Computed values

Task: estimate the PET-MAD-S 1.6 (machine-learned potential) result for Li2CuAs (Fm-3m).
Answer: lowest ω_opt(Γ) (< 0 if imaginary) -56.08 1/cm

Q: What does r2SCAN+D4 give for AlBiO3 (R-3) (+2.4% biaxial strain in the (0001) plane)?
A: The E_strained − E_unstrained is 12.12 meV per atom and the average in-plane stress (tensile positive) is 5.628 GPa.